When a neutral Pd vacancy in V6PdAl in Pm-3 (32-atom cell) is calculated with DFT (r2SCAN), the mean radial displacement of the defect's first coordination shell (positive outward) is -0.059 Å and the maximum change in position of a host atom is 0.074 Å.
We ran DFT (r2SCAN) on a neutral vacant Ir site (site 2 of 3) in ZnIr5W4 in P4/mmm, No. 123 (periodic cell with 40 atoms) and found that its mean radial displacement of the defect's first coordination shell (positive outward) is -0.017 Å and its maximum change in position of a host atom is 0.093 Å.